First-principles data

HSE06 gives Be1 Mg1 Te4 Zn2 in R3m, no. 160 a calculated bandgap energy of 2.59 eV.

rev-vdW-DF2 gives NbS (niobium monosulfide) in P6̄m2, no. 187 ((101̄0) biaxial strain, ε = +2%) a lowest optical phonon frequency at Γ (imaginary shown as negative) of 332.3 cm-1.

HSE06 gives C1 N2 Sn1 in P6₃/mmc, no. 194 (remark: doubtful) a calculated bandgap energy of 0.46 eV.

HSE06 predicts that LaYO₃ (lanthanum yttrium oxide) in P3m1, no. 156 ((0001) biaxial strain, ε = -0.75%) has a calculated minimum direct band gap of 5.957 eV.